Task: estimate the optB88-vdW result for zinc selenide (ZnSe) (P63/mmc, hexagonal).
Answer: density of states within about 0.2 eV of the Fermi level 0.143 states/eV per atom, shear modulus (Hill average) 16.61 GPa, Young's modulus (Hill average) 46.38 GPa, elastic constant C11 107.5 GPa, elastic constant C12 67.13 GPa and elastic constant C13 47.65 GPa
Experimentally, ZnSe (F-43m) has a shear modulus of 28.5 GPa (polycrystal) and a Young's modulus of 70.3 GPa.

Task: estimate the PBEsol result for Fe3TlCd2 (P4/mmm, tetragonal).
Answer: density of states within about 0.2 eV of the Fermi level 0.745 states/eV per atom, spin polarisation near the Fermi level -52.38 %, largest spin moment on one atom 2.652 μB, orbital moment of the most magnetic element 0.083 μB, shear modulus (Hill average) 37.67 GPa and Young's modulus (Hill average) 101.2 GPa